Q: What does r2SCAN give for Ta4ZnAlC2 (No. 187)?
A: The mean Ta Bader volume is 14.5 Å^3, the mean Zn Bader volume is 17.5 Å^3, the mean Al Bader volume is 16.9 Å^3 and the mean C Bader volume is 10.9 Å^3.

Task: estimate the r2SCAN result for Sc6Cu5Zn (No. 65).
Answer: mean Sc Bader volume 11.7 Å^3, mean Cu Bader volume 22.7 Å^3 and mean Zn Bader volume 22.8 Å^3

Task: estimate the r2SCAN result for Ca2Pt6As (No. 12).
Answer: mean Ca Bader volume 12.3 Å^3, mean Pt Bader volume 20.5 Å^3 and mean As Bader volume 14.8 Å^3

Q: What does r²SCAN+U give for K2NaCoF6 (Immm)?
A: The mean K Bader volume is 18.8 Å^3, the mean Na Bader volume is 7.3 Å^3, the mean Co Bader volume is 7.0 Å^3 and the mean F Bader volume is 14.7 Å^3.

Task: estimate the r²SCAN+rVV10 result for Mg8PbBi6 (No. 148).
Answer: mean Mg Bader volume 8.4 Å^3, mean Pb Bader volume 28.8 Å^3 and mean Bi Bader volume 55.4 Å^3

Task: estimate the r2SCAN result for NdAu3Al7 (R-3c).
Answer: mean Nd Bader volume 19.4 Å^3, mean Au Bader volume 35.5 Å^3 and mean Al Bader volume 10.6 Å^3

Q: What does r2SCAN give for melilite-type Ho2Be2SiO7?
A: The mean Ho Bader volume is 12.8 Å^3, the mean Be Bader volume is 1.3 Å^3, the mean Si Bader volume is 2.7 Å^3 and the mean O Bader volume is 13.3 Å^3.

Task: estimate the r2SCAN result for CsH3P2O7·H2O (No. 2).
Answer: mean Cs Bader volume 36.6 Å^3, mean H Bader volume 1.6 Å^3, mean P Bader volume 2.9 Å^3 and mean O Bader volume 17.8 Å^3

Task: estimate the r2SCAN result for BaAs2O6 (No. 15).
Answer: mean Ba Bader volume 24.9 Å^3, mean As Bader volume 6.8 Å^3 and mean O Bader volume 14.9 Å^3

Task: estimate the r²SCAN+rVV10 result for Fr3ZnBr5 (I4/mcm).
Answer: mean Fr Bader volume 43.5 Å^3, mean Zn Bader volume 13.5 Å^3 and mean Br Bader volume 42.2 Å^3

Q: What does r2SCAN give for La3NiGa (No. 12)?
A: The mean La Bader volume is 26.0 Å^3, the mean Ni Bader volume is 24.5 Å^3 and the mean Ga Bader volume is 28.6 Å^3.

Task: estimate the r2SCAN result for ScCoSn (No. 63).
Answer: mean Sc Bader volume 11.9 Å^3, mean Co Bader volume 15.5 Å^3 and mean Sn Bader volume 26.3 Å^3